Calculations on KNaCu2Se2 (P-3m1, #164) (-3% biaxial strain in the (0001) plane) with r2SCANh yield a calculated band-gap energy of 1.2 eV.